DFT results

compound	space group	system	theory	result
Sr₂AlNbO₆	Fm-3m, #225	biaxial ε∥ = -3%, (001) plane	hybrid DFT (HSE06)	calculated smallest direct gap 4.511 eV; ΔE vs. the undeformed cell 25.31 meV atom⁻¹; mean in-plane stress (negative in compression) -12.22 GPa
FeCoNi₆	Cmcm, #63	biaxial ε∥ = +0.5%, (010) plane	DFT-PBEsol	cell volume per atom 10.6 Å^3/atom